Simulation summary

* garnet-type Mn3Cr2Ge3O12: r2SCAN+U, quasi-harmonic to first order orientation-averaged CLTE at 300 K calculated with r²SCAN+U 9.9 ×10⁻⁶ K⁻¹, r2SCAN+U mean CLTE, 300 K to 1000 K 11.3 ×10⁻⁶ K⁻¹, average Grüneisen parameter at 300 K (r2SCAN+U) 1.55, product of volumetric thermal expansion coefficient and isothermal bulk modulus at 300 K (r2SCAN+U) 4.35 MPa/K
* YMoO3 in Pnma: r2SCAN+U, quasi-harmonic to first order orientation-averaged CLTE at 300 K calculated with r²SCAN+U 7.0 ×10⁻⁶ K⁻¹, r2SCAN+U mean CLTE, 300 K to 1000 K 8.1 ×10⁻⁶ K⁻¹, average Grüneisen parameter at 300 K (r2SCAN+U) 1.40, product of volumetric thermal expansion coefficient and isothermal bulk modulus at 300 K (r2SCAN+U) 3.71 MPa/K